{"formula": "rhombohedral Al4IrRu2Ni", "sg": "R-3m, #166", "xc": "r2SCAN", "ρλ figure of merit along the worst transport axis [×10⁻¹⁶ Ω m²]": 20.3}
{"formula": "La2Zn15In2", "sg": "R-3m", "xc": "r2SCAN", "volume per atom [Å³/atom]": 17.2}
{"formula": "monoclinic ZnSc6P2S3", "sg": "C2/m, #12", "xc": "r2SCAN", "ω_p [eV]": 2.46, "r.m.s. Fermi speed [×10⁵ m/s]": 3.48, "resistivity–mean free path product (ρλ) [×10⁻¹⁶ Ω m²]": 31.5, "minimum plasma frequency [eV]": 2.17, "maximum plasma energy ħω_p [eV]": 2.65, "product of bulk resistivity and mean free path (ρ_0λ) along the optimal axis [×10⁻¹⁶ Ω m²]": 27.3}
{"formula": "Ra2CaReO6", "sg": "Fm-3m", "xc": "r2SCAN", "theoretical band gap in the semiconducting spin channel [eV]": 2.75}